When TiVN (P4/nmm, No. 129) is calculated with DFT-r2SCAN, the bulk modulus B is 242 GPa.
When CuAlTe₂ (P2₁/c, No. 14) is calculated with r2SCAN+rVV10, the bulk modulus B is 55 GPa.
When Li₃CuCl₄ (Pmn2₁, No. 31) is calculated with DFT-r2SCAN, the bulk modulus B is 31 GPa.
When Cu₃Sc₂AlO₆ (P3̄m1, No. 164) is calculated with DFT-r2SCAN, the bulk modulus B is 158 GPa.
When NaTb₂Mg₂Zr₄B₁₀ (P3̄m1, No. 164) is calculated with r2SCAN+rVV10, the bulk modulus B is 103 GPa.
When Cu₂SiO₃ (P222₁, No. 17) is calculated with DFT-r2SCAN, the bulk modulus B is 31 GPa.
When Sc₂Te₂Se (R3̄m, No. 166) is calculated with DFT-r2SCAN, the bulk modulus B is 24 GPa.
When NiPt₂InSb₂ (P6₃/mmc, No. 194) is calculated with DFT-r2SCAN, the bulk modulus B is 134 GPa.
When Y₂AuAlO₅ (P31m, No. 157) is calculated with DFT-r2SCAN, the bulk modulus B is 142 GPa.
When Ti₅Sn₄ (P6₃/mcm, No. 193) is calculated with DFT-r2SCAN, the bulk modulus B is 112 GPa.
When TaIr₇ (P4/mmm, No. 123) is calculated with DFT-r2SCAN, the bulk modulus B is 362 GPa.
We ran DFT-r2SCAN on Lu₂S₃ (Fddd, No. 70) and found that its bulk modulus B is 57 GPa.
When Ca₂Rh₂In (C2/c, No. 15) is calculated with DFT-r2SCAN, the bulk modulus B is 71 GPa.
When InTi₃S₆ (C2/m, No. 12) is calculated with r2SCAN+rVV10, the bulk modulus B is 35 GPa.
When Hg₂Sb₂O₇ (Fd3̄m, No. 227) is calculated with DFT-r2SCAN, the bulk modulus B is 177 GPa.
When Mg₂AuO₂Cl (R3̄m, No. 166) is calculated with DFT-r2SCAN, the bulk modulus B is 93 GPa.